First-principles data

a substrate-free ultrathin film of anatase-type TiO2 (parent space group I41/amd, (001) orientation, 3 cation layers) (bare) was studied in one-shot HSE06 on r²SCAN+rVV10 orbitals and geometries (remark: not checked against measurements; these methods wrongly put other TiO2 phases below rutile), where its energy with the rutile-structured bulk (P42/mnm) taken as zero equals 552.2 meV per cation and its energy of the parent bulk crystal relative to bulk rutile (P42/mnm) equals -90.5 meV per cation.